Ca2AsI(10-14)/Na3As(0001) heterojunction, coincidence cell 3
functional: r2SCAN+rVV10 with HSE06 band edges
valence band step from Na3As to Ca2AsI: -0.171 eV
conduction band step from Na3As to Ca2AsI: 1.22 eV

InSe(0001) (P6_3/mmc)/RuSi(100) heterojunction
functional: r2SCAN+rVV10 with HSE06 band edges
valence band step from RuSi to InSe: -0.808 eV
conduction band step from RuSi to InSe: -0.382 eV

SrTiO3(100)/AlAs(100) heterojunction, coincidence cell 2
functional: r2SCAN+rVV10 with HSE06 band edges
valence band step from AlAs to SrTiO3: -2.86 eV
conduction band step from AlAs to SrTiO3: -1.50 eV

BaWO4(101)/SnO2(101) heterojunction
functional: r2SCAN+rVV10 with HSE06 band edges
valence band step from SnO2 to BaWO4: -0.329 eV
conduction band step from SnO2 to BaWO4: 3.03 eV

PdS2(001)/NaCl(100) heterojunction
functional: r2SCAN+rVV10 with HSE06 band edges
valence band step from NaCl to PdS2: 2.43 eV
conduction band step from NaCl to PdS2: -3.35 eV

Pnma Cs2S(100) on Fd-3m Ca2Ta2O7(100)
functional: r2SCAN+rVV10 with HSE06 band edges
valence band step from Ca2Ta2O7 to Cs2S: 1.28 eV
conduction band step from Ca2Ta2O7 to Cs2S: 0.789 eV

MgSiN2(010)/rhombohedral Ga2O3(01-12) heterojunction
functional: r2SCAN+rVV10 with HSE06 band edges
valence band step from Ga2O3 to MgSiN2: 0.895 eV
conduction band step from Ga2O3 to MgSiN2: 1.85 eV

K2O(110)/HfSiO4(101) heterojunction
functional: r2SCAN+rVV10 with HSE06 band edges
valence band step from HfSiO4 to K2O: 1.79 eV
conduction band step from HfSiO4 to K2O: -2.28 eV